DFT results

We ran DFT (r2SCAN) on a (01-12)-oriented surface of discandium carbide (P-3m1, No. 164) and found that its surface energy per unit area is 1.26 J/m^2.
We ran r2SCANh on Sr2P2S6 (P21/c, No. 14) and found that its volume per atom is 24.2 Å3/atom.
When LaZrSbO6 (P312, No. 149) is calculated with G₀W₀@r2SCAN, before the exciton, the calculated G0W0 band gap without excitonic effects is 5.84 eV.
When holmium pyrogermanate (Fd-3m, No. 227) is calculated with DFT (r2SCAN), the shear modulus G is 128 GPa and the tensile modulus is 323 GPa.
When Ni3Cu4Zn (C2/m) is calculated with DFT (r2SCAN), the E_form is -0.02 eV/atom.
When Sc3IrAl3Si2 (P-62m) is calculated with DFT (r2SCAN), the bulk elastic modulus is 120 GPa.
We ran r2SCAN+rVV10 on a (100)-oriented surface of rock-salt tin selenide (Fm-3m, No. 225) and found that its surface energy per unit area is 0.34 J/m^2.
We ran Meep, on r2SCAN on Tm5Zn2Te2 (Cmce, No. 64) and found that its WGP extinction ratio at 365 nm is 17.3 dB and its TM transmittance of the wire-grid polarizer at 365 nm is 68 %.
When a (310)-oriented surface of Zr2Co (I4/mcm, No. 140) is calculated with DFT (r2SCAN), the workfunction is 3.66 eV.
We ran DFT (r2SCAN) on Pd3Te (I-4, No. 82) and found that its E_form is -0.24 eV/atom.
We ran HSEsol on ZnBeO2 (Pna21, No. 33) (remark: without LO-TO splitting) and found that its highest optical phonon frequency at Γ is 836 cm^-1.
When InSbSe4 (P2/m) is calculated with r2SCAN+rVV10, the phonon mean free path at 50% cumulative lattice thermal conductivity at 300 K (BTE, r2SCAN) is 28.2 nm and the τ_4ph⁻¹/τ_tot⁻¹ for heat-carrying modes (r2SCAN-BTE, T = 300 K) is 6.0 %.